Computed values

We ran PBEsol on monoclinic Sr$_{4}$CuAg$_{3}$Zn$_{2}$ (Cm) and found that its mean distance from Cu to its 3 nearest neighbours is 2.584 Å and its mean distance from Ag to its 3 nearest neighbours is 2.754 Å.
When monoclinic Sr$_{4}$Cu$_{3}$Pd (Pm) is calculated with PBEsol, the mean distance from Cu to its 3 nearest neighbours is 2.466 Å and the mean distance from Pd to its 3 nearest neighbours is 2.530 Å.
When Sc4CrCuC4 (Cm) is calculated with r²SCAN, the mean distance from Cu to its 3 nearest neighbours is 2.017 Å and the mean distance from Cr to its 3 nearest neighbours is 1.850 Å.